| crystal | space group | case | functional | remark | result |
|---|---|---|---|---|---|
| BaCaAl4O8 | #44 | - | r2SCAN | - | powder SHG coefficient 0.43 pm/V; largest nonlinear optical coefficient d with fundamental and second harmonic polarised in the same direction 0.53 pm/V |
| Y2SiO5 | #62 | n-type conduction | HSE06 + SOC | - | largest ratio of power factor to scattering time at 300 K 7.6 ×10¹⁰ W/(m K² s); largest ratio of power factor to scattering time at 600 K 14 ×10¹⁰ W/(m K² s); largest ratio of power factor to scattering time at 900 K 19 ×10¹⁰ W/(m K² s) |
| SnI2 | #12 | - | HSE06 + SOC | - | 900 K conductivity-to-relaxation-time ratio (undoped) 2e-05 ×10¹⁸ per Ω m s |
| Pd7In | #139 | - | r2SCAN | - | spectral extent of optical hyperbolicity 0.00 eV |
| SrPtIrO6 | #149 | - | r2SCAN + SOC | may be wrong, to judge by measurements | anisotropy constant K 35.1 MJ/m³; MAE 28 meV per magnetic atom |
| P2O5 | Fdd2 | at 300 K | r2SCAN | - | median group velocity of heat-carrying phonons along the direction of highest thermal conductivity 2.4 km s⁻¹ |
| AuZn3 | #194 | 197Au Mössbauer parameters | r2SCAN | - | Au quadrupole splitting -0.18 mm/s |
| Y4GaSb | #15 | - | r2SCAN | - | absolute value of eQV_zz/h at the antimony nucleus 121 MHz; frequency of the uppermost Sb NQR line 34.4 MHz |
| Ca2HfZrO6 | #14 | aluminum on the hafnium site, Δμ at the growth limit of lowest defect ΔHf | r2SCAN with HSE06 band edges | - | formation energy (charge 0, Fermi level at VBM) 1.96 eV; formation energy (charge -1, Fermi level at VBM) 3.11 eV |
| Na2TiSnCl8 | #10 | - | r2SCAN+rVV10 shifted to the HSE06 gap | - | refractive index at 589 nm 1.48 |
| KAuBr2 | #166 | - | r2SCAN+rVV10 | - | electric field gradient Vzz at Au -36.1 ×10²¹ V/m²; EFG asymmetry (Au) 0.00 |
| EuHgPb | #186 | - | r2SCAN | - | absolute value of eQV_zz/h at the mercury nucleus 77.2 MHz; frequency of the uppermost Hg NQR line 38.6 MHz |
| Sc2MnCo3 | #194 | - | r2SCAN + SOC | - | scandium orbital moment m_orb for S ∥ c -0.009 μ_B; manganese orbital moment m_orb for S ∥ c 0.004 μ_B; m_orb(Sc) for M ∥ a -0.011 μ_B; m_orb(Mn) for M ∥ a 0.019 μ_B |
| Cu3Au-type ZrIr3 | - | - | r2SCAN | - | electric field gradient Vzz at Ir -4.71 ×10²¹ V/m²; EFG asymmetry (Ir) 0.00; absolute value of eQV_zz/h at the iridium nucleus 92.8 MHz; frequency of the uppermost Ir NQR line 46.4 MHz |
| honeycomb Li2IrO3 | - | - | MS2 | - | volume per atom 8.8 Å3/atom |
| Sr4Fe3O10 | #139 | - | r2SCAN | - | TMF 797 K; θCW 783 K; energy width of the spin-wave spectrum 246 meV |
| antifluorite Li2O | - | nitrogen on the oxygen site | r2SCAN with HSE06 band edges | - | number of unpaired electrons (q = +3) 2; number of unpaired electrons (q = +2) 1 |
| LaAuIn4 | #63 | - | r2SCAN | - | absolute value of eQV_zz/h at the gold nucleus 31.1 MHz; frequency of the uppermost Au NQR line 16.0 MHz |
| RbHg(OCN)3 | #62 | - | r2SCAN | - | absolute value of eQV_zz/h at the mercury nucleus 466 MHz; frequency of the uppermost Hg NQR line 236 MHz |
| Cr3B4 | #71 | - | r2SCAN | The state that began with all its spins parallel has moments of quite other sizes, and lies 28 meV per spin above this order in r2SCAN, which is far less than in the model. So its spins don't follow the model, and none of these values can be relied on | θCW -239 K |
| Ti3Fe8Sn | #160 | - | r2SCAN + SOC | - | tin orbital moment m_orb for S ∥ c 0.006 μ_B; m_orb(Sn) for M ∥ a 0.008 μ_B |
| CuZn(110)/LiCl(001) interface | - | - | r2SCAN+rVV10 | - | interfacial separation 3.29 Å |
| KHSeO3 | #2 | T = 300 K | r2SCAN | - | lattice thermal conductivity at a crystallite size of 100 nm 1.0 W m-1 K-1; anharmonic linewidth/frequency (heat-capacity-weighted, %) 4.3 |
| YAm2O6 | #71 | - | HSE06 | - | computed band-gap energy 0.49 eV |
| Zr2PtAl2 | P4/mbm | - | r2SCAN | - | electric field gradient Vzz at Pt -6.22 ×10²¹ V/m²; EFG asymmetry (Pt) 0.00 |
| V6FeCo | #123 | - | r2SCAN + SOC | - | anisotropy constant K 0.013 MJ/m³; MAE 0.0010 meV per magnetic atom |
| ZnS | P3m1 | holes | HSE06 + SOC | - | maximum PF/τ at 300 K with a Seebeck coefficient of at least 100 μV/K in magnitude 9.2 ×10¹⁰ W/(m K² s) |
| Cu2SiSeS2 | Imm2 | - | GW (G₀W₀@r2SCAN) | - | computed band-gap energy 1.38 eV |
| Nb3V3Ir2 | #155 | - | r2SCAN | - | electric field gradient Vzz at Ir -0.22 ×10²¹ V/m²; EFG asymmetry (Ir) 0.00; absolute value of eQV_zz/h at the iridium nucleus 4.26 MHz; frequency of the uppermost Ir NQR line 2.13 MHz |
| Ba3Au2 | #166 | - | r2SCAN+rVV10 | - | electric field gradient Vzz at Au 1.36 ×10²¹ V/m²; EFG asymmetry (Au) 0.00; absolute value of eQV_zz/h at the gold nucleus 17.9 MHz; frequency of the uppermost Au NQR line 8.97 MHz |
| SrCl2·6H2O | #150 | - | r2SCAN+rVV10 | - | root mean square atomic displacement (Cl, ∥ c, 298 K) 0.172 Å; u_rms,⊥c(Cl, 298 K) 0.144 Å |
| Sc2Co3Si | P63/mmc | - | r2SCAN + SOC | - | scandium orbital moment m_orb for S ∥ c -0.010 μ_B |